At the HSE06 level, MgTi<sub>2</sub>Ir<sub>3</sub> in P4/mmm shows a volume per atom of 14.9 Å^3/atom.